{"formula": "α-cristobalite SiO2(101) with 4.9 × 10¹⁴ F atoms per cm²", "case": "top Si atom (originally bonded to 3 O and 1 F) carrying 1 NH2 (the surface has 1 F fewer), 1.63 nm² slab cell", "xc": "r2SCAN+rVV10", "Bader charge of the Si atom [e]": 3.33, "total Bader charge of the ligands [e]": -0.77, "outward displacement of the Si atom [Å]": 0.05, "length of the Si atom's shortest bond to the surface [Å]": 1.62, "number of the Si atom's remaining bonds to the surface": 3}